Crystal & Symmetry & System & Theory & Result & lab value \\
\hline
RuAl2B6 & R-3m & R-3m order with 42% unlike pairs & DFT-PBE & crystallographic density D$_x$ 4.749 g/cm³; nearest-neighbor distance averaged over all atoms 1.935 Å; cell parameter a 5.190 Å; c-axis lattice parameter 19.77 Å & - \\
Hf$_3$N$_8$Si$_3$ & P31c & - & DFT (r2SCAN) & crystallographic density D$_x$ 6.545 g/cm³; nearest-neighbor distance averaged over all atoms 1.816 Å; cell parameter a 8.402 Å; c-axis lattice parameter 6.073 Å; average of the 4 shortest interatomic distances from the Hf site 2.028 Å & - \\
Ga2AlP2N & P3m1 & - & DFT-PBEsol & crystallographic density D$_x$ 3.932 g/cm³; nearest-neighbor distance averaged over all atoms 2.134 Å; cell parameter a 3.642 Å; c-axis lattice parameter 8.912 Å; average of the 4 shortest interatomic distances from the N site 2.099 Å & - \\
Heusler LiNi$_2$Sn & - & +1% (110) biaxial strain & DFT-PBE & crystallographic density D$_x$ 7.352 g/cm³; nearest-neighbor distance averaged over all atoms 2.592 Å; minimum first-shell distance around Ni 2.588 Å; longest Ni bond length in the first coordination shell 2.637 Å; (110) out-of-plane strain -0.826 % & - \\
AgCuRh & P3m1 & - & DFT-PBEsol & crystallographic density D$_x$ 10.94 g/cm³; nearest-neighbor distance averaged over all atoms 2.613 Å; cell parameter a 2.701 Å; c-axis lattice parameter 6.592 Å; average of the 12 shortest interatomic distances from the Rh site 2.701 Å & - \\
As$_2$Ga$_3$P & Cmc2$_1$ & - & DFT (r2SCAN) & crystallographic density D$_x$ 4.937 g/cm³; nearest-neighbor distance averaged over all atoms 2.391 Å; cell parameter a 11.82 Å; length of lattice vector b 6.827 Å; c-axis lattice parameter 6.500 Å; average of the 4 shortest interatomic distances from the Ga site 2.422 Å & - \\
AlC$_4$SiZr$_6$ & P$\bar{6}$m2 & - & DFT-PBE & crystallographic density D$_x$ 5.761 g/cm³; nearest-neighbor distance averaged over all atoms 2.404 Å; cell parameter a 3.341 Å; c-axis lattice parameter 19.40 Å; average distance from the Zr site to its first coordination shell 2.329 Å & - \\
SrPbSn2Se6 & P4/mmm & - & DFT-PBEsol & crystallographic density D$_x$ 5.845 g/cm³; nearest-neighbor distance averaged over all atoms 2.820 Å; cell parameter a 5.187 Å; c-axis lattice parameter 10.62 Å; average of the 20 shortest interatomic distances from the Sr site 4.179 Å & - \\
HfO$_6$Sr$_2$Ti & P4/mmm & - & DFT-PBEsol & crystallographic density D$_x$ 6.464 g/cm³; nearest-neighbor distance averaged over all atoms 2.136 Å; cell parameter a 5.639 Å; c-axis lattice parameter 4.020 Å; average of the 6 shortest interatomic distances from the Ti site 1.962 Å & - \\
Be3ZnSe4 & R3m & - & DFT-PBEsol & crystallographic density D$_x$ 4.638 g/cm³; nearest-neighbor distance averaged over all atoms 2.243 Å; cell parameter a 3.719 Å; c-axis lattice parameter 36.62 Å; average of the 4 shortest interatomic distances from the Se site 2.283 Å & - \\
Li$_2$Na$_2$OSe$_3$ & P3m1 & - & DFT-PBE & crystallographic density D$_x$ 3.166 g/cm³; nearest-neighbor distance averaged over all atoms 2.494 Å; cell parameter a 4.389 Å; c-axis lattice parameter 9.834 Å; average distance from the O site to its first coordination shell 1.874 Å & - \\
Ge3C & P63mc & - & DFT (LDA) & crystallographic density D$_x$ 5.733 g/cm³; nearest-neighbor distance averaged over all atoms 2.104 Å; cell parameter a 3.563 Å; c-axis lattice parameter 12.12 Å; average of the 4 shortest interatomic distances from the C site 2.096 Å & - \\
VMoAs2 & P3m1 & - & DFT (r2SCAN) & crystallographic density D$_x$ 7.880 g/cm³; nearest-neighbor distance averaged over all atoms 2.508 Å; cell parameter a 3.309 Å; c-axis lattice parameter 13.19 Å; average of the 6 shortest interatomic distances from the As site 2.524 Å & - \\
PtS$_2$ (platinum disulfide) & P$\bar{3}$m1 & - & PBE+D3(BJ) & crystallographic density D$_x$ 8.313 g/cm³; nearest-neighbor distance averaged over all atoms 2.392 Å; cell parameter a 3.579 Å; c-axis lattice parameter 4.667 Å; average of the 3 shortest interatomic distances from the S site 2.392 Å & density 7.83 g/cm³, a = 3.544, c = 5.029 Å (CdI2 type) \\
AlLi$_2$Tl & Fm$\bar{3}$m & - & DFT-PBE & crystallographic density D$_x$ 5.575 g/cm³; nearest-neighbor distance averaged over all atoms 2.873 Å; cell parameter a 6.636 Å; average of the 8 shortest interatomic distances from the Tl site 2.873 Å & - \\
MgPbS$_2$ & R3m & - & DFT-PBE & crystallographic density D$_x$ 4.264 g/cm³; nearest-neighbor distance averaged over all atoms 2.566 Å; cell parameter a 4.127 Å; c-axis lattice parameter 23.42 Å; average of the 4 shortest interatomic distances from the Pb site 2.870 Å & - \\